Computed values

[rVV10] Zr2S3Se in Fmm2: lowest Γ-point phonon frequency excluding acoustic modes (imaginary reported as negative) = 56.31 cm⁻¹
[MACE-MPA-0 (machine-learned potential)] CoNi2Cu2 in Imm2, #44: lowest Γ-point phonon frequency excluding acoustic modes (imaginary reported as negative) = 105.9 cm⁻¹
[PET-OMAD-S (machine-learned potential)] BePb4S3Se2 in I4/mmm: lowest Γ-point phonon frequency excluding acoustic modes (imaginary reported as negative) = -309.4 cm⁻¹
[PBEsol] P4Te3 in R-3m, #166 (remark: doubtful: it relaxed to a cell whose proportions differ from the given one's by over 8%): lowest Γ-point phonon frequency excluding acoustic modes (imaginary reported as negative) = 64.74 cm⁻¹
[rVV10] TaCoSe5 in Cmcm, #63: lowest Γ-point phonon frequency excluding acoustic modes (imaginary reported as negative) = 37.97 cm⁻¹
[MACE-MPA-0 (machine-learned potential)] Fe2Co2Al7 in C2/m, #12: lowest Γ-point phonon frequency excluding acoustic modes (imaginary reported as negative) = 119.7 cm⁻¹
[PBEsol+D3(BJ)-ATM] CO2 in P42/mnm, #136, at a pressure of 4 GPa: lowest Γ-point phonon frequency excluding acoustic modes (imaginary reported as negative) = 139.6 cm⁻¹
[PBEsol] Mg2SbN3 in C2/c, #15: lowest Γ-point phonon frequency excluding acoustic modes (imaginary reported as negative) = 140.5 cm⁻¹
[HSE06] Mo4AlSn in I422: lowest Γ-point phonon frequency excluding acoustic modes (imaginary reported as negative) = 76.15 cm⁻¹
[MACE-MPA-0 (machine-learned potential)] MoMnIr2 in P4/mmm: lowest Γ-point phonon frequency excluding acoustic modes (imaginary reported as negative) = 83.51 cm⁻¹
[PET-MAD-S 1.6 (machine-learned potential)] Sc2S2Te in Immm, #71: lowest Γ-point phonon frequency excluding acoustic modes (imaginary reported as negative) = 46.91 cm⁻¹
[HSE12] YRh2B2C in I4/mmm: lowest Γ-point phonon frequency excluding acoustic modes (imaginary reported as negative) = 111.2 cm⁻¹
[PET-OMat-S (machine-learned potential)] Ca2HfSe4 in P21/m, #11: lowest Γ-point phonon frequency excluding acoustic modes (imaginary reported as negative) = -57.34 cm⁻¹
[MACE-MPA-0 (machine-learned potential)] In6Al2O in Fm-3m, #225: lowest Γ-point phonon frequency excluding acoustic modes (imaginary reported as negative) = -58.91 cm⁻¹
[PET-MAD-S 1.6 (machine-learned potential)] AgInPb5 in P4/mmm, #123: lowest Γ-point phonon frequency excluding acoustic modes (imaginary reported as negative) = 17.53 cm⁻¹
[SevenNet-0 (machine-learned potential)] NaAu3MnTe4 in P-43m: lowest Γ-point phonon frequency excluding acoustic modes (imaginary reported as negative) = -44.71 cm⁻¹
[SevenNet-0 (machine-learned potential)] MgGa2SnO6 in R3, #146: lowest Γ-point phonon frequency excluding acoustic modes (imaginary reported as negative) = 141.8 cm⁻¹
[PBEsol] Cu2HgSiSe4 in I-42m, #121: lowest Γ-point phonon frequency excluding acoustic modes (imaginary reported as negative) = 34.38 cm⁻¹
[PBEsol] Sr3Ga3Ge2TaO14 in P321, #150: lowest Γ-point phonon frequency excluding acoustic modes (imaginary reported as negative) = 53.24 cm⁻¹, ⟨ε∞⟩ = 3.671, static refractive index n(0) averaged over directions = 1.916, signed birefringence (nε − nω) = 0.075
[PBEsol] HgMg3Se3Te in P3m1, #156: lowest Γ-point phonon frequency excluding acoustic modes (imaginary reported as negative) = 22.59 cm⁻¹
[rev-vdW-DF2] PtMoSe4 in C2/m, #12: lowest Γ-point phonon frequency excluding acoustic modes (imaginary reported as negative) = -59.78 cm⁻¹
[PET-OMAD-S (machine-learned potential)] ScSbSe3, freestanding sheet, biaxial in-plane strain ε = +0.8%: lowest Γ-point phonon frequency excluding acoustic modes (imaginary reported as negative) = 54.12 cm⁻¹
[rVV10] C4H12Br4FeN in F-43m, #216: lowest Γ-point phonon frequency excluding acoustic modes (imaginary reported as negative) = 39.29 cm⁻¹
[EAM (force field)] FePdCu2 in I-4m2, #119: lowest Γ-point phonon frequency excluding acoustic modes (imaginary reported as negative) = 144.7 cm⁻¹
[GFN1-xTB (tight binding)] Pb3HgSe2Te2 in R-3m: lowest Γ-point phonon frequency excluding acoustic modes (imaginary reported as negative) = 53.97 cm⁻¹
[SevenNet-0 (machine-learned potential)] SrPdF5 in Immm, #71 (remark: doubtful: it relaxed to a cell whose proportions differ from the given one's by over 8%): lowest Γ-point phonon frequency excluding acoustic modes (imaginary reported as negative) = -32.19 cm⁻¹
[MACE-MPA-0+D3(BJ) (machine-learned potential)] Cd3Mg3S4Se2 in C2/m, #12: lowest Γ-point phonon frequency excluding acoustic modes (imaginary reported as negative) = 49.11 cm⁻¹
[PBEsol] Y3Ir3Sn in Cmcm, #63: lowest Γ-point phonon frequency excluding acoustic modes (imaginary reported as negative) = 28.20 cm⁻¹
[PBEsol] Sr5Bi2OTe in P4/mmm: lowest Γ-point phonon frequency excluding acoustic modes (imaginary reported as negative) = 35.85 cm⁻¹
[PBEsol] Zn4SSe2Te in Pmm2, #25, at a pressure of 2 GPa: lowest Γ-point phonon frequency excluding acoustic modes (imaginary reported as negative) = 54.12 cm⁻¹
[MACE-MPA-0 (machine-learned potential)] PdNi5 in C2/m: lowest Γ-point phonon frequency excluding acoustic modes (imaginary reported as negative) = 114.5 cm⁻¹
[PET-MAD-S 1.6 (machine-learned potential)] InScS2 in P2, #3: lowest Γ-point phonon frequency excluding acoustic modes (imaginary reported as negative) = 17.33 cm⁻¹